Calculated properties

initially bare Ru(0001), after adsorbing 11.9 I per nm², 0.76 nm² cell by r²SCAN+rVV10 (remark: a rebuilt layer, which a real surface needn't reach; from a provisional projection) -> mean ICOHP of the intact Ru–Ru back bonds before modification, for surface Ru bonded to 1 I of the added atoms -1.58 eV, average back-bond ICOHP to Ru after surface modification (unbroken bonds, surface Ru with 1 added I) -1.57 eV